Calculated properties

| Formula | Case | Theory | Remark | Core-level Ir 4f7/2 binding energy (from the Fermi level, calibrated to one measured line) [eV] | Core-level Ir 4f7/2 binding-energy shift (relative to the substrate's own line) [eV] |
|---|---|---|---|---|---|
| bare Ir(111) surface | surface Ir atom (bonded to 9 Ir, and to C and Ru of the adsorbate; 0.2 Å above the adsorbate-free surface's top heavy atom) beside intact adsorbed RuCp2, areal coverage of 0.98 per square nanometer | RPBE ΔSCF on r2SCAN+rVV10 geometries | its lab check passed, but had no case like this; partly dissociated, with a bond stretched by over 18%; at best metastable, as a reacted form is lower | 60.43 | -0.38 |